Within HSE06, YGa$_3$N$_4$ [Cm] is found to have a computed direct band gap of 2.79 eV.
Within r2SCAN, V$_3$Mn$_3$Si$_2$ [R3m] is found to have a crystallographic density D$_x$ of 6.58 g/cm^3, an energy above the lowest-energy combination of other phases of 45 meV/atom, a cohesive energy (E$_{coh}$) of 4.52 eV per atom and a total density of states (TDOS) at E$_F$ of 0.41 per eV per atom.
Within r2SCAN, Co$_8$GaGe$_7$ [R3] is found to have a formation enthalpy of -0.1 eV per atom.
1T-SiTe2 [P-3m1] was studied in vdW-DF3-opt2, where its crystallographic density D$_x$ equals 5.74 g/cm^3, its energy above the lowest-energy combination of other phases equals 68 meV/atom and its total density of states (TDOS) at E$_F$ equals 0.56 per eV per atom. Experiment gives SiTe2 (CdI2 type, P-3m1) a density of 4.39 g/cm³ (pycnometry).
Within r2SCAN0, Dy2Ti2O7 [Fd-3m] is found to have a crystallographic density D$_x$ of 7.01 g/cm^3 and an energy above the lowest-energy combination of other phases of 6 meV/atom. Measurements on Dy2Ti2O7 (Fd-3m) find a density of 6870 kg/m³.
Within r2SCAN, inverse spinel Zn$_2$SnO$_4$ [Imma] is found to have a crystallographic density D$_x$ of 6.42 g/cm^3, an energy above the lowest-energy combination of other phases of 19 meV/atom and a cohesive energy (E$_{coh}$) of 4.23 eV per atom. Measurements on Zn2SnO4 (spinel, Fd-3m) find a density of 6.393 g/cm³ (X-ray density).
ScPd$_2$In$_4$ [P4/mmm] was studied in phonons alone in r2SCAN, at 300 K, where its r2SCAN electron mean free path at 300 K, including any spin-orbit correction equals 8.0 nm and its intrinsic (phonon-limited) resistivity ρ$_e$-ph at T = 300 K (r²SCAN plus SOC correction, if any) equals 23.58 μΩ cm.
Al2SnO5 [P-1] was studied in r2SCAN, where its phonon mean free path at 50% cumulative lattice thermal conductivity at 300 K (BTE, r2SCAN) equals 97.6 nm, its isotopically pure average lattice thermal conductivity at 300 K (r2SCAN, BTE) equals 10.30 W/m-K and its four-phonon scattering rate of heat-carrying phonons normalized to their total rate at 300 K (Boltzmann equation, r2SCAN functional) equals 2.4 %.
SrCd$_3$O$_4$ [Cmmm] (gap: HSE06, wavelength: 589, thickness: 500) was studied in r2SCAN, where its computed Kane parameter E$_p$ for the transition across the lowest direct bandgap equals 0.00 eV.
SrHf(BO$_3$)$_2$ [R$\bar{3}$] was studied in Boltzmann equation in r2SCAN, where its fractional contribution of intermode tunnelling to κ$_{ph}$ at T = 300 K from the phonon Boltzmann equation in r2SCAN equals 4.74 %, its κ$_{ph}$ anisotropy ratio (max/min, 300 K, r2SCAN-BTE) equals 1.61, its 300 K lattice thermal conductivity (LTC) in the lowest-κ direction from r2SCAN Boltzmann transport calculations equals 3.55 W/m-K, its mean fractional phonon linewidth at T = 300 K from r²SCAN Boltzmann transport calculations equals 2.03 % and its r2SCAN direction-averaged lattice thermal conductivity κ$_L$ at 300 K equals 5 W/m-K.
K$_2$S$_3$ [Cmc2$_1$] was studied in r2SCAN, where its Debye sound velocity equals 2.48 km/s, its longitudinal sound velocity along the fastest direction equals 4.36 km/s, its minimum sound velocity over all directions equals 1.87 km/s, its acoustic impedance Z (polycrystal) equals 8.4 MRayl and its minimum lattice thermal conductivity at 300 K (Cahill model) equals 0.50 W/m-K.
Within HSE06, LuBiO$_4$ [P4/nbm] is found to have a computed direct band gap of 2.36 eV, a crystallographic density D$_x$ of 9.84 g/cm^3 and an energy above the lowest-energy combination of other phases of 24 meV/atom.